First-principles data

Compound & Symmetry & Case & Theory & Remark & Result & measured \\
\hline
PtNiZn3 & C2/c & (001) surface, 8.6 Å film & vdW-DF-cx & - & WF 4.38 eV & - \\
VRhSb & F$\bar{4}$3m & - & DFT (LDA) & - & DOS near E$_F$ (about ±0.4 eV) 0.985 states/eV per atom; spin polarisation in the vicinity of the Fermi level 87.26 %; largest single-site spin moment (m$_{max}$) 1.188 Bohr magnetons & - \\
IrGe$_2$ & Fm$\bar{3}$m & substitutional Si impurity at the Ge site, 1 in 16 & r2SCAN+SOC & - & DOS near E$_F$ (about ±0.4 eV) 0.417 states/eV per atom & - \\
InGaAlSb3 & P2 & Tl substituting for Ga, 1 in 4 & DFT-r2SCAN & - & lattice constant a 6.335 Å; unit-cell edge length b 6.343 Å; length of lattice vector c 9.983 Å; average distance from the dopant site to its 4 nearest neighbors 2.854 Å; change in cell volume per atom 2.117 % & - \\
InGa$_2$Al$_2$P$_5$ & I$\bar{4}$m2 & substitutional Cd impurity at the Ga site, 1 in 6 & DFT-PBEsol & - & energy of substitution 1.46 eV & - \\
Sr2Pd4P3 & I-4m2 & (100) surface, 6.3 Å film & HISS & - & theoretical band gap 0.00 eV & - \\
H$_4$CoO$_2$Br$_2$ & C2/m & neutral O self-interstitial, 27-atom cell, from the pure elements & DFT-r2SCAN & doubtful: it includes the strain energy of another functional's geometry & defect formation energy 0.68 eV & - \\
CsCaInBr6 & P312 & (11-20) surface, 10.8 Å film & DFT-PBEsol & - & theoretical band gap 2.42 eV & - \\
Co$_3$Ni$_2$Si$_5$ (110) surface & P4/mmm & 7.9 Å film & DFT-r2SCAN & - & DOS near E$_F$ (about ±0.2 eV) 0.537 states/eV per atom & - \\
ScMnSi & - & (100) film, about 8 Å thick (on the ordered crystal's own axes) & DFT-r2SCAN & - & net magnetization 1.11 Bohr magnetons per atom & - \\
Ta4V3 & C2/m & - & PET-OMat-S (machine-learned potential) & - & cell volume per atom 16.3 Å^3/atom & - \\
Cs$_2$Se & - & slab cut parallel to the (010) plane, about 10 Å thick & DFT-PBEsol & - & lattice constant a 5.430 Å; unit-cell edge length b 5.937 Å; mean distance to the closest neighbouring atom 3.472 Å; thickness between the outermost atoms 7.403 Å & - \\
Ti$_2$Co$_3$Ge (10$\bar{1}$0) surface & P6$_3$/mmc & 8.3 Å film & DFT-HSE06 & - & DOS near E$_F$ (about ±0.2 eV) 0.621 states/eV per atom & - \\
Sc3PtNi2 & P4/mmm & Lu substituting for Sc (8-fold site), 1 in 12 & PET-OMAD-S (machine-learned potential) & - & energy of substitution 0.13 eV & - \\
GeSb4Se4 & P-3m1 & As substituting for Ge, 1 in 4 & DFT-HSE06 & doubtful: it includes the strain energy of another functional's geometry & energy of substitution 1.27 eV & - \\
Zr3Ta3NiGe2 & P-62m & - & DFT-r2SCAN & - & cell volume per atom 17.9 Å^3/atom & - \\
Y$_4$NbN$_5$ (110) surface & I4 & 10.6 Å film & r2SCAN+SOC & doubtful: it includes the strain energy of another functional's geometry & surface formation energy 1.83 J m⁻² & - \\
Mg$_2$CdZnO$_4$ (100) surface & I$\bar{4}$2m & 9.4 Å film & DFT-r2SCAN & - & surface formation energy 2.57 J m⁻² & - \\
Ni2Cu3Al3 & P-62m & neutral Cu vacancy, 24-atom cell & r2SCAN+rVV10 & - & DOS near E$_F$ (about ±0.4 eV) 0.326 states/eV per atom & - \\
Ti$_5$NbCo$_6$ & Immm & - & N12 & doubtful: it includes the strain energy of another functional's geometry & E$_f$ -0.35 eV per atom & - \\
V$_2$Fe$_4$Ni$_3$Pt$_3$ & I4/mmm & - & DFT-PBEsol & - & net magnetization 1.02 Bohr magnetons per atom & - \\
Ca2CuO3 & Immm & (100) surface, 9.7 Å film & DFT-r2SCAN & - & WF 3.10 eV & - \\
LaPd$_4$Ge$_2$ & P4$_2$/mnm & - & MS-B86bl & doubtful: it includes the strain energy of another functional's geometry & E$_f$ -0.81 eV per atom & - \\
Pd$_2$Ni$_6$N & - & slab cut parallel to the (111) plane, about 8 Å thick (on the ordered crystal's own axes), with Cu for the outermost Ni & HSEsol & - & largest single-site spin moment (m$_{max}$) 0.918 Bohr magnetons & - \\
Ca$_3$Cu$_4$Si$_2$ (010) surface & C2/m & 8.0 Å film & SG4 & - & DOS near E$_F$ (about ±0.2 eV) 0.622 states/eV per atom & - \\
CsCl-type RhIn & Pm$\bar{3}$m & - & DFT-PBEsol & - & lattice constant a 3.189 Å & a = 3.2 Å (CsCl type (B2)) \\
Sn$_5$Ge$_2$Si$_5$ & P1 & substitutional Tl impurity at the Sn site (site 1 of 5), 1 in 10 & DFT-HSE06 & - & theoretical electronic gap between occupied and empty levels 0.000 eV & - \\
MgZn$_2$N$_2$ (11$\bar{2}$0) surface & P$\bar{3}$m1 & 9.9 Å film & DFT-HSE06 & - & ionisation energy 4.90 eV & - \\
ScPdAu$_4$ & - & slab cut parallel to the (010) plane, about 9 Å thick (on the ordered crystal's own axes), with Cu for the outermost Au & DFT-PBEsol & - & mean distance to the closest neighbouring atom 2.622 Å; thickness between the outermost atoms 6.695 Å; distance from a substituent to the closest unsubstituted atom of the slab 2.564 Å & - \\
Hf$_2$Au$_3$Cu (110) surface & P4mm & 9.8 Å film & optB88-vdW & doubtful: it includes the strain energy of another functional's geometry & surface formation energy 1.37 J m⁻² & - \\
Y$_3$NiGa$_3$Si$_2$ (10$\bar{1}$0) surface & P$\bar{6}$2m & 5.9 Å film & HSEsol & - & DOS near E$_F$ (about ±0.2 eV) 0.236 states/eV per atom & - \\
MoVC2 & P-3m1 & (10-10) surface, 12.4 Å film & DFT-HSE06 & - & WF 4.63 eV & - \\